formula & symmetry & case & functional & remark & result \\
\hline
monoclinic K₆Si₂O₇ & P2₁/c & uniaxially strained by +2.4% along [010] & DFT (r2SCAN) & doubtful & hole effective mass mh* harmonically averaged over directions 8.297 mₑ \\
monoclinic YSc₂In₃N₆ & C2/m & +0.5% equibiaxial strain in (010) & DFT (PBE) & doubtful & hole effective mass mh* harmonically averaged over directions 0.692 mₑ \\
monoclinic WCrO₆ & Pm & - & PBE+D3(BJ) & doubtful & hole effective mass mh* harmonically averaged over directions 3.590 mₑ \\
rhombohedral Ag₃AsSe₃ & R3c & (0001) in-plane biaxial strain of +1.5%, no out-of-plane cell relaxation & DFT (PBEsol) & - & hole effective mass mh* harmonically averaged over directions 0.394 mₑ; total energy per atom referenced to zero strain 2.498 meV per atom; mean in-plane stress (negative in compression) 1.233 GPa \\
rhombohedral ordered In₀.₄Ga₀.₆P & R3m & - & DFT (PBEsol) & - & hole effective mass mh* harmonically averaged over directions 0.205 mₑ; isotropic shear modulus μ (Hill approximation) 41.66 GPa; Young's modulus (Voigt–Reuss–Hill average) 105.6 GPa; C11 136.2 GPa; C12 45.90 GPa \\
KInSe2 & P-4m2 & - & DFT (PBEsol) & doubtful & hole effective mass mh* harmonically averaged over directions 1.591 mₑ \\
tetragonal Zr₂TiSiO₈ & I-4 & - & DFT (PBE) & doubtful & hole effective mass mh* harmonically averaged over directions 2.505 mₑ \\
monoclinic ordered Ga₀.₅Al₀.₅As & Cm & (001) in-plane biaxial strain of +2%, no out-of-plane cell relaxation & DFT (r2SCAN) & - & hole effective mass mh* harmonically averaged over directions 0.211 mₑ; total energy per atom referenced to zero strain 9.384 meV per atom; mean in-plane stress (negative in compression) 3.236 GPa \\